Simulation summary

At the PBEsol on HSE06 geometries level, a defect pair of a Mg vacancy defect and a Na-for-Mg substitution (Vac_Mg–Na_Mg) in magnesium oxide (MgO) (charge 0, spin 3/2, about Cs symmetry, nucleus: O with 6 Mg at 2.09 to 2.16 Å, 2.77 Å from the atom with the most spin) shows a ¹⁷O Fermi contact term of -1.81 MHz, an electron–nuclear dipolar coupling constant T for ¹⁷O (A∥ = A_iso + 2T) of -4.58 MHz, a CQ(¹⁷O) of -1.33 MHz and a local spin population from Voronoi analysis of 0.088 electrons.

At the DD-PBE0 on HSE06 geometries level, a defect pair of an O vacancy defect and a Cl-for-O substitution (Vac_O–Cl_O) in monoclinic zirconia (charge +2, spin 1/2, on the O site with 3 Zr at a mean 2.09 Å and the O site with 3 Zr at a mean 2.09 Å, about C1 symmetry, nucleus: O with 3 Zr at 2.10 to 2.14 Å, 4.71 Å from the atom with the most spin) shows a ¹⁷O Fermi contact term of -5.80 MHz, an electron–nuclear dipolar coupling constant T for ¹⁷O (A∥ = A_iso + 2T) of -3.26 MHz, a CQ(¹⁷O) of 0.78 MHz and a local spin population from Voronoi analysis of 0.042 electrons.

At the DD-PBE0 on HSE06 geometries level, a defect pair of a Zr-for-Y substitution and a Si-for-Y substitution (Zr_Y–Si_Y) in cubic yttrium oxide [Ia3̄] (charge +1, spin 1/2, on the Y site with 6 O at a mean 2.28 Å and the Y site with 6 O at a mean 2.28 Å, about C1 symmetry, nucleus: O with 4 Y at 2.24 to 2.31 Å, 4.25 Å from the atom with the most spin) (remark: this charge is never the stable one) shows a ¹⁷O Fermi contact term of -11.2 MHz, an electron–nuclear dipolar coupling constant T for ¹⁷O (A∥ = A_iso + 2T) of -2.35 MHz, a CQ(¹⁷O) of -0.96 MHz and a local spin population from Voronoi analysis of 0.043 electrons.

According to PBEsol on HSE06 geometries, Ga on Si's site next to Ga on Si's site in α-quartz SiO2 [P3221] (charge -1, spin 1/2, about C1 symmetry, nucleus: O with 2 Ga at 1.90 to 1.92 Å, with the most spin) has a ¹⁷O Fermi contact term of -24.9 MHz, an electron–nuclear dipolar coupling constant T for ¹⁷O (A∥ = A_iso + 2T) of -111 MHz, a CQ(¹⁷O) of -11.0 MHz and a local spin population from Voronoi analysis of 0.771 electrons.

At the HSE06 level, a defect pair of a Ta-for-Hf substitution and an Al-for-Hf substitution (Ta_Hf–Al_Hf) in hafnium oxide (HfO₂) [Pca2₁] (charge -1, spin 1/2, about C1 symmetry, nucleus: O with 1 Ta at 2.04 Å and 2 Hf at 2.10 to 2.15 Å, 2.04 Å from the atom with the most spin) (remark: the electron may be partly the host's own) shows a ¹⁷O Fermi contact term of 3.76 MHz, an electron–nuclear dipolar coupling constant T for ¹⁷O (A∥ = A_iso + 2T) of -4.19 MHz, a CQ(¹⁷O) of 2.71 MHz, a quadrupolar asymmetry parameter ηQ of 0.13, a local spin population from Voronoi analysis of 0.045 electrons and a site-projected net spin of p character (PAW sphere) of 0.006 electrons.

At the DD-PBE0 on HSE06 geometries level, a Ta-for-Al substitution (Ta_Al) in sapphire (alumina) (charge 0, spin 1, about C3 symmetry, nucleus: O with 3 Al at 1.81 to 1.97 Å and 1 Ta at 2.05 Å, 2.05 Å from the atom with the most spin, mean of 3 alike) shows a ¹⁷O Fermi contact term of 1.68 MHz, an electron–nuclear dipolar coupling constant T for ¹⁷O (A∥ = A_iso + 2T) of 2.35 MHz, a CQ(¹⁷O) of 1.92 MHz and a local spin population from Voronoi analysis of 0.098 electrons.

According to DD-PBE0 on HSE06 geometries, a defect pair of the O interstitial and a Mg-for-Si substitution (Oᵢ–Mg_Si) in 4H-silicon carbide [P6₃mc] (4H polytype, charge +1, spin 1/2, on the quasi-cubic site of Si, about C1 symmetry, nucleus: O with 1 C at 1.31 Å, 1 Si at 1.70 Å and 1 Mg at 1.99 Å, part of the defect, 2.96 Å from the atom with the most spin) (remark: rough, as it's sensitive to the k-mesh) has a ¹⁷O Fermi contact term of -0.72 MHz and an electron–nuclear dipolar coupling constant T for ¹⁷O (A∥ = A_iso + 2T) of -1.11 MHz.

According to r²SCAN on HSE06 geometries, F on O's site next to a vacancy of O in ZrSiO4 [I41/amd] (charge 0, spin 1/2, about Cs symmetry, nucleus: O with 1 Si at 1.63 Å and 2 Zr at 2.14 to 2.26 Å, 3.05 Å from the atom with the most spin, mean of 2 alike) (remark: this charge is never the stable one; in a test radical the isotropic part was over 25% off the all-electron value) has a ¹⁷O Fermi contact term of -25.8 MHz and an electron–nuclear dipolar coupling constant T for ¹⁷O (A∥ = A_iso + 2T) of -5.45 MHz.

According to PBEsol on HSE06 geometries, a defect pair of a Ta-for-Hf substitution and a Mg-for-Hf substitution (Ta_Hf–Mg_Hf) in HZO (HfZrO₄) [Pc] (polar orthorhombic phase, Hf and Zr in alternate (001) planes, charge 0, spin 1/2, about C1 symmetry, nucleus: O with 1 Hf at 2.06 Å and 2 Zr at 2.06 to 2.17 Å, 2.82 Å from the atom with the most spin) has a ¹⁷O Fermi contact term of -2.42 MHz, an electron–nuclear dipolar coupling constant T for ¹⁷O (A∥ = A_iso + 2T) of -4.76 MHz, a CQ(¹⁷O) of -1.24 MHz and a local spin population from Voronoi analysis of 0.029 electrons.

At the HSE06 level, Ni on Ti's site in anatase TiO2 [I41/amd] (charge +2, spin 1, about C2 symmetry, nucleus: O with 3 Ti at 1.92 to 1.99 Å, 2.75 Å from the atom with the most spin, mean of 2 alike) (remark: a lower, rearranged state exists) shows a ¹⁷O Fermi contact term of -3.54 MHz, an electron–nuclear dipolar coupling constant T for ¹⁷O (A∥ = A_iso + 2T) of -2.94 MHz, a CQ(¹⁷O) of -1.23 MHz, a quadrupolar asymmetry parameter ηQ of 0.77, a local spin population from Voronoi analysis of 0.032 electrons and a s-projected spin magnetization within the atom's PAW sphere of 0.001 electrons.

According to HSE06, a defect pair of the H interstitial and a Sr-for-La substitution (Hᵢ–Sr_La) in A-lanthanum oxide (charge -1, spin 1/2, about Cs symmetry, nucleus: O with 3 La at 2.32 to 2.34 Å, 1 H at 2.47 Å and 1 Sr at 2.58 Å, 2.47 Å from the atom with the most spin) (remark: this charge is never the stable one) has a ¹⁷O Fermi contact term of -12.2 MHz, an electron–nuclear dipolar coupling constant T for ¹⁷O (A∥ = A_iso + 2T) of -10.1 MHz, a CQ(¹⁷O) of -0.73 MHz, a quadrupolar asymmetry parameter ηQ of 0.51, a local spin population from Voronoi analysis of 0.056 electrons and a s-projected spin magnetization within the atom's PAW sphere of 0.002 electrons.

According to PBEsol on HSE06 geometries, a defect pair of a Sn-for-Zn substitution and an Ag-for-Zn substitution (Sn_Zn–Ag_Zn) in zinc oxide (ZnO) (charge +2, spin 1/2, about C1 symmetry, nucleus: O with 2 Zn at 1.95 to 1.99 Å, 1 Ag at 2.08 Å and 1 Sn at 2.15 Å, 2.08 Å from the atom with the most spin) has a ¹⁷O Fermi contact term of -6.83 MHz, an electron–nuclear dipolar coupling constant T for ¹⁷O (A∥ = A_iso + 2T) of -13.1 MHz, a CQ(¹⁷O) of -0.67 MHz and a local spin population from Voronoi analysis of 0.081 electrons.